gas-phase ion-pair dissociation e⁻ + IrOCl → IrO⁺ + Cl⁻ + e⁻
functional: r2SCAN-D4//ωB97X-D3(BJ)
remark: not checked against measurements
thermochemical threshold energy at 0 K: 9.89 eV

gas-phase dissociative ionization e⁻ + GaMeCl2 → GaMeCl + Cl⁺ + 2 e⁻
functional: r2SCAN-D4//ωB97X-D3(BJ)
remark: not checked against measurements
thermochemical threshold energy at 0 K: 17.37 eV

dissociative electron capture by gaseous AlCl2 to give AlCl + Cl⁻
functional: PBE0-D3(BJ)//ωB97X-D3(BJ)
remark: not checked against measurements
thermochemical threshold energy at 0 K: -0.41 eV

gas-phase dissociative electron attachment e⁻ + SiF3(NMe2) → SiF2(NMe2)⁻ + F
functional: r2SCAN-D4//ωB97X-D3(BJ)
remark: not checked against measurements
thermochemical threshold energy at 0 K: 5.24 eV

gas-phase dissociative ionization e⁻ + AlH(OMe)2 → AlH(OMe) + OCH3⁺ (rearranged) + 2 e⁻
functional: r2SCAN-D4//ωB97X-D3(BJ)
remark: not checked against measurements
thermochemical threshold energy at 0 K: 12.05 eV

the gas-phase dissociative electron attachment e⁻ + GeI2 → GeI + I⁻
functional: ωB97M-V//ωB97X-D3(BJ)
remark: not checked against measurements
thermochemical threshold energy at 0 K: -0.37 eV

gas-phase ion-pair dissociation e⁻ + MnH(CO)4 → Mn(CO)4⁺ + H⁻ + e⁻
functional: ωB97M-V//ωB97X-D3(BJ)
remark: not checked against measurements; far from the other functionals; a ground state's spin is unsure
thermochemical threshold energy at 0 K: 8.59 eV

the gas-phase dissociative electron attachment e⁻ + AlMe2(Me-amd) → AlMe(Me-amd) + CH3⁻, Me-amd: N,N'-dimethylacetamidinato
functional: PBE0-D3(BJ)//ωB97X-D3(BJ)
remark: not checked against measurements
thermochemical threshold energy at 0 K: 3.57 eV